Calculated properties

With DFT (PBEsol), we obtain for Ru4Ni5 intermetallic (I4/mmm, #139) (at the lattice parameters of Fe4Ni5) a c33 of 607.2 GPa, a c44 of 245.4 GPa, an isotropic Poisson ratio (VRH) of 0.315, a polycrystalline longitudinal sound velocity of 7.356 km/s, a S-wave velocity of the polycrystalline material of 3.824 km/s and a Debye temperature (elastic) of 576.5 K.
With r2SCAN meta-GGA, we obtain for RuNi3Si2 (ruthenium nickel silicide) (P-6m2, #187) a formation energy of -0.38 eV/atom.
Calculations on WRu2Zn intermetallic (Fm-3m, #225) with HSE06 hybrid DFT yield an electronic DOS in a window of about ±0.2 eV centered on the Fermi energy of 0.063 states/eV per atom, a G_Hill of 142.2 GPa, a Young's modulus (Voigt–Reuss–Hill average) of 366.7 GPa, a c11 of 456.2 GPa, a c12 of 206.9 GPa and a c44 of 155.3 GPa.
With r2SCAN meta-GGA, we obtain for Nb2Re7 intermetallic (P-3m1, #164) an electronic DOS in a window of about ±0.2 eV centered on the Fermi energy of 0.750 states/eV per atom.